Within HSE06, CsRbMg2F6 [#225] is found to have a theoretical band gap of 9.03 eV.
CdZrF6 [#148] was studied in r2SCAN, where its theoretical band gap equals 6.72 eV.
LiScSi2O6 [C2/c] was studied in PBE, where its theoretical band gap equals 4.99 eV.
Na2BeP2 [#113] was studied in HSE06, where its theoretical band gap equals 1.58 eV.